When Au2WTe4 (No. 121) is calculated with r²SCAN+rVV10, the computed band gap E_g is 0.39 eV.
We ran r2SCAN on a (01-11)-oriented ScBeAlC2 surface (No. 156) (remark: may be polar) and found that its specific surface energy is 1.72 J/m^2.
We ran HSE06 defect energies in mass action on InSe containing 10^17.3 Cd atoms/cm³, grown at 650 °C and anion richness 0.67 (0 = anion-poor, 1 = anion-rich) and found that its log10 of the free hole concentration p in cm⁻³ is 16.63, its log₁₀(compensating charge density/cm⁻³) is 16.61, its solid solubility as log10(atoms/cm³) is 17.49 and its supersaturation expressed as a chemical potential difference is -0.0514 eV.
We ran r2SCAN on LaCuSe2 (P3m1) and found that its mass density is 5.85 g/cm3, its E_compound − E_competing phases is 96 meV/atom and its atomization energy per atom is 4.67 eV/atom. In experiments on LaCuSe2 (monoclinic, P21/c), the density is 6.65 g/cm³ (X-ray).
We ran optB86b-vdW on MoSe2 (P-62c) and found that its net magnetization is 0.00 μ_B/atom.
We ran PBE on Cs2Lu4Rh11 (No. 164) and found that its E_f is -0.41 eV/atom.
When a Sn-on-In substitution (Sn_In) in CsInF4 (No. 63) is calculated with the study of a defect in HSE06 (on r²SCAN's structures), the HSE06 acceptor ionisation energy of the defect, measured from the top of the valence band is 5.52 eV, the deepest defect energy level above the VBM or below the CBM, whichever is closer (DFT-HSE06) is 1.26 eV and the dopant donor ionisation energy from the conduction-band edge calculated with HSE06 is 1.26 eV.
We ran r2SCAN on Li5AgO3 (P21/m) and found that its net magnetization is 0.00 μ_B/atom.
When the (010) surface of AuIn (Cmcm) is calculated with r²SCAN+rVV10, the work function φ is 4.13 eV.
We ran PBE on CsCaAl5Ge3 (No. 99) and found that its average volume per atom is 24.4 A^3/atom.
We ran an independent-particle absorption spectrum (r²SCAN+rVV10, shifted to HSE06's gap) on vacancy-ordered double perovskite cesium tin(IV) bromide (gap: HSE06, wavelength: 589, thickness: 500) and found that its computed blueshift of the optical absorption onset from the electronic band gap is 0.41 eV, its polarization anisotropy of the absorption onset is 0.00 eV, its absorption coefficient at 589 nm is 0.00 per μm, its photovoltaic efficiency limit for an absorber thickness of 500 nm is 6.2 %, its n(589 nm) is 1.96 and its birefringence at a wavelength of 589 nm is 0.000.
We ran r2SCAN on Ba3W2O9 (No. 167) and found that its mass density is 7.36 g/cm3, its E_compound − E_competing phases is 0 meV/atom and its atomization energy per atom is 6.32 eV/atom.